Calculated properties

At the r2SCAN level, a F dopant on an O site complexed with N at an interstitial site in monoclinic HfO₂ (P2₁/c) (charge 0, on the O site with 3 Hf at 2.04 to 2.14 Å, atom: F with 3 Hf at 2.18 to 2.24 Å and 6 O at 2.28 to 2.65 Å, part of the defect) shows a QTAIM atomic charge of F in the ground state of -0.78 e. According to r²SCAN on r²SCAN+rVV10 geometries, an F atom (bonded to Si of the surface; one of 2 alike) of reacted SF4 (split into F2S (on Si) and 2 × F (on Si)) on H/Si(100)-(2×1) (1 ML, one H per dimer atom) (coverage 0.85 per nm²) (remark: other products may be lower) has an atoms-in-molecules (AIM) charge on F in the ground state of -0.85 e, a final-state partial charge on F from Bader analysis, including the charge of the core hole of -0.04 e, an adsorbate Bader electron gain in the core-hole state (overstates charge transfer) of 0.19 and a range of initial-state F 1s core-level shifts among like atoms (max − min) of 0.33 eV. According to r2SCAN, interstitial F in Ru (P63/mmc) (most stable site, F next to 4 Ru) has a partial charge on fluorine from Bader analysis of -0.69 e and a Bader atomic volume of fluorine of 6.7 Å³.